First-principles data

r²SCAN predicts that cubic GaP (311) (remark: may be polar) has a surface energy of 1.14 J/m². Experiment gives GaP (zinc-blende, F-43m) a surface energy of 1.9 J/m² ((110) face).
r²SCAN gives Hf10NiSnSb4 (301) [I422] (NSP calculation) a surface energy of 1.62 J/m².
r²SCAN predicts that CsBaZn[B(OH)4]F4 (310) [I-4] (remark: perhaps lowered by a distortion) has a surface energy of 0.34 J/m².
r²SCAN predicts that ThTa3Ni2 (21-30) [P6/mmm] (NSP calculation) has a surface energy of 2.19 J/m².
r²SCAN predicts that PaNi2OsBe2 (201) [Cmmm] (NSP calculation) has a surface energy of 2.16 J/m².
r²SCAN gives Ta5Ga2N (105) [I4/mmm] a surface energy of 1.95 J/m².
r²SCAN gives the (0001) surface of CsK2YNb2O8 [P3m1] a surface energy of 0.34 J/m².
r²SCAN predicts that Zr3W2GaC4 (10-13) [P63/mmc] has a surface energy of 2.32 J/m².
r²SCAN gives Ta2CoB3 (11-21) [P6/mmm] (NSP calculation) a surface energy of 2.94 J/m².
r²SCAN predicts that the (115) surface of V5B6 [Amm2] has a surface energy of 3.50 J/m².
r²SCAN gives the (201) surface of ThNi2RuBe2 [Cmmm] (no spin) a surface energy of 2.05 J/m².
r²SCAN gives Zr3P (310) [I-4] a surface energy of 1.84 J/m².
r²SCAN gives Gd3MgO (110) [Pm-3m] a surface energy of 0.99 J/m².
r²SCAN predicts that Sc6Al2O (100) [Fm-3m] has a surface energy of 1.30 J/m².
r²SCAN gives HfRe3CoIr3 (11-20) [P-6m2] a surface energy of 2.52 J/m².
r²SCAN gives the (0001) surface of CuBeAlSi2S7 [P31] a surface energy of 0.41 J/m².